Formula & Space group & Theory & Result \\
\hline
AuCu$_{5}$Ga$_{2}$ & I4/mmm, No. 139 & DFT-r2SCAN & bulk modulus 148 GPa \\
Ba2MgSbO6 & Fm-3m & DFT-r2SCAN & electrons per atom (filled shells, O 2p) 5.2; band centre from the Fermi level (filled shells, O 2p) -1.69 eV \\
rock-salt thulium monoantimonide & - & r2SCAN+rVV10 & reflectance (450 nm) 39 %; reflectance (550 nm) 39 %; reflectance (633 nm) 40 %; reflectance (650 nm) 40 % \\
Pd$_{8}$Sc$_{2}$Si & Immm, No. 71 & DFT-r2SCAN & absorption of a small sphere in water (400 to 700 nm) 13 μm²/μm³; absorption of a small sphere in water (700 to 1350 nm) 5.5 μm²/μm³ \\